First-principles data

According to RPBE + Boltzmann transport with electron-phonon scattering, CrB-type SrGe (Cmcm) (cell edges c, a, b in order of increasing length) (remark: the same calculation in r2SCAN missed its lab check on Hall coefficients for a constant mean free path; so anisotropic that a polycrystal's value can lie far from the mean) has an ordinary weak-field Hall coefficient at 295 K (negative if electron-like) (field along a) of -13.1 ×10⁻¹⁰ m³/C, an ordinary weak-field Hall coefficient at 295 K (negative if electron-like) (field along b) of 13.2 ×10⁻¹⁰ m³/C, an ordinary weak-field Hall coefficient at 295 K (negative if electron-like) (field along c) of -12.2 ×10⁻¹⁰ m³/C, an ordinary weak-field Hall coefficient at 295 K (negative if electron-like) (averaged over directions) of -4.03 ×10⁻¹⁰ m³/C and a phonon-limited Hall mobility at 295 K (from the means over directions) of 11 cm²/(V s).